formula  space group  method  calculated band-gap energy [eV]
Cu18MgO36Sc17  No. 164  r²SCANh  0.00